First-principles data

We ran DFT-r2SCAN on Y_i in amorphous AlN (charge state q = +1, lowest-energy site per supercell, averaged over supercells) (remark: this method missed its lab check; a learned potential made the glass) and found that its NN distance around Y is 2.26 Å.
We ran DFT-r2SCAN on Y_i in amorphous TiO2 (charge state q = +3, lowest-energy site per supercell, averaged over supercells) (remark: this method missed its lab check; a learned potential made the glass) and found that its NN distance around Y is 2.23 Å.